Simulation summary

(0001) surface of β-Si3N4 bearing 6.0 NH2 and 6.0 NH per square nanometer, band of the N-C stretch of CH3 bonded to N (the 3rd highest in wavenumber of 3 such; 2 modes per cell) at the reacting site after the step N-H* + Hf(NEtMe)4 → N-Hf(NEtMe)3* + HNEtMe, 1.5 nm² cell | DFT-PBEsol (remark: not checked against measurements; the product may have lower forms) | IR intensity per cell with the field normal to the surface 6.2 km/mol
gas-phase dissociative ionization e⁻ + Mo(NtBu)2Br → Mo(NtBu)2⁺ + Br + 2 e⁻ | r2SCAN-D4//ωB97X-D3(BJ) (remark: not checked against measurements) | Eth (thermochemical, 0 K) 10.37 eV
conversion of surface-bound CO to surface C and surface O on ruthenium (0001) already carrying 5.9 CO per square nanometre, 1.02 nm² cell | RPBE//rev-vdW-DF2 (remark: any barrier to entering the layer is left out) | TS energy vs. gas-phase reactant 1.04 eV
zinc-blende CdS (F-43m), Ti on Cd's site | DD-RSH-CAM (remark: this method missed its lab check) | upper limit of the stable charge-state range 2 e | lowest stable charge state 0.00 e
interstitial Sb in amorphous Si2N2O, charge +1, mean over cells' lowest sites | DFT (r2SCAN) (remark: this method missed its lab check; a learned potential made the glass; the guest binds to a flaw of the glass in some cells) | shortest Sb–X distance (X = any atom) 2.00 Å
Ni at the Σ3 (112) coherent twin (symmetric tilt about [1-10]) in bcc Mo, substituting for Mo, 8.22 solute atoms per nm² | r2SCAN + Landauer transport (remark: this method missed its lab check on pure metals' clean boundaries; may not be converged) | RA_doped − RA_clean 0.149 fΩ m² | area-normalized resistance 0.809 fΩ m² | mean reflection coefficient for electrons 49.3 % | G/A (Landauer) 0.6090 ×10¹⁵ S/m²
amorphous phase of In-Ga-Zn-O with 3:1:2 cation stoichiometry, In atom (bonded to 6 O; 2.57 Å from the defect) at an O vacancy (charge 0; the missing O was bonded to 3 In; nearest metals In at 1.3 Å, In at 1.9 Å, In at 2.6 Å, In at 3.6 Å and Zn at 3.8 Å) | LAK on r2SCAN geometries (remark: such values missed their lab check, which had only other elements; a learned potential made the glass) | ¹¹⁵In quadrupolar coupling constant C_Q -279 MHz
Ge_In in free-standing monolayer InSe | r2SCAN+rVV10+SOC (remark: such values missed their lab check) | (+1/0) thermodynamic transition level above the valence band edge 1.42 eV | donor ionization energy (+1/0) 0.63 eV | vacuum-referenced (+1/0) charge transition level -4.82 eV | acceptor ionization energy (0/-1) 1.91 eV | (0/-1) thermodynamic transition level below the conduction band edge 0.14 eV | vacuum-referenced (0/-1) charge transition level -4.33 eV
gas-phase reaction GaH2(NMe2) → GaH2 + NMe2 | PBE0-D3(BJ) | reactant Ga-N distance to the leaving group 1.810 Å | total Wiberg-Mayer bond order to the leaving ligand 1.08 | relaxed force constant (1/compliance constant) of the scissile bond 375 N/m | sum of Bader atomic charges over the leaving ligand in the reactant -0.52 e | De (frozen fragment geometries) 344 kJ/mol
4H-SiC (P63mc), Mg on Si's site, on the quasi-cubic site of Si, net spin 2 μB at charge 0 and 1 μB at charge -1 | hybrid DFT (HSE06) (remark: such values missed their lab check) | lattice relaxation energy in charge state 0, starting from the relaxed structure of charge state -1 0.29 eV | Huang–Rhys factor for lattice relaxation after the charge-state change -1 → 0, evaluated in charge state 0 4.2 | effective phonon frequency ħΩ for charge state 0 in the 0/-1 configuration coordinate diagram 60 meV | lattice relaxation energy in charge state -1, starting from the relaxed structure of charge state 0 0.31 eV | Huang–Rhys factor for lattice relaxation after the charge-state change 0 → -1, evaluated in charge state -1 4.1 | effective phonon frequency ħΩ for charge state -1 in the 0/-1 configuration coordinate diagram 66 meV
tetragonal GeO2, Cl_O defect, charge +1, no free-carrier scattering, 1e20 defects/cm³, 300 K, relaxation-time approximation | r2SCAN + T-matrix and Boltzmann transport (remark: this method missed its lab check on dopants that give free carriers; the defect's scattering is probably a little low; rough, as an atom is too loosely held to be harmonic) | 50% accumulation frequency of the lattice thermal conductivity 4.1 THz | MFP below which phonons contribute 50% of the lattice thermal conductivity 58 nm
aqueous species TeCl5⁻, distorted square pyramidal, singlet | ωB97M-V/SMD//B3LYP-D4 with no outer waters | IAO net charge q(Te) 1.57 e | mean IAO ligand charge ⟨q(Cl)⟩ -0.51 e
cluster of 2 Mo atoms on α-cristobalite SiO2(101) with 4.9 surface Cl per nm², lowest form found, unreacted with the surface | HSE06+D3(BJ)//r2SCAN+rVV10 (remark: the same calculation in r2SCAN+rVV10 missed its lab check; rests on an intact structure that is metastable against reacting with the surface) | energy per atom to break the cluster up completely into isolated adatoms on the surface 1.10 eV | detachment energy of one atom to an isolated adatom 2.20 eV | energy released per atom on forming the adsorbed cluster from free gas-phase atoms (positive if exothermic) 1.49 eV
gas-phase reaction cyclo[C(CH2)CHCHCHCH] → cyclo[C(CH)CHCHCHCH] + H | a collision-limit estimate on ωB97M(2)//PBE0-D3(BJ) with Lindemann falloff (remark: not checked against measurements) | upper bound on the rate constant as log10(k/s⁻¹), 300 °C, 100 Pa N2 -25.7
β-phase Ga2O3(010) surface after hydroxylation, with areal densities of 5.8 nm⁻² for terminal OH and 5.8 nm⁻² for bridging OH, reaction O-H* + SnI4 → O-SnI3* + HI (first ligand exchange), 1.37 nm² cell | transition-state theory on RPBE//r2SCAN+rVV10 (remark: r2SCAN+rVV10 missed its lab check on barriers; a higher saddle may lie on the way; the products lie above the transition state) | log10 of the reaction rate per free site in s⁻¹ from the gas at 1 Torr and 200 °C -15.6 | log10 of the reaction rate per free site in s⁻¹ from the gas at 1 Torr and 300 °C -12.9 | log10 of the reaction rate per free site in s⁻¹ from the gas at 1 Torr and 400 °C -11.0
bare alpha-Al2O3 (0001), surface Al atom (bonded to 3 O, and to Cl of the adsorbate; 0.7 Å above the adsorbate-free surface's top heavy atom) beside intact adsorbed MoOCl4, coverage 0.73 per nm² | r2SCAN+rVV10 (remark: partly dissociated, with a bond stretched by over 18%; a bond of the surface opens) | minimum bond distance r_min(Al–O) 1.70 Å | Al-O bond length (max) 1.90 Å | length of the Al-Cl bond to the adsorbed species 2.19 Å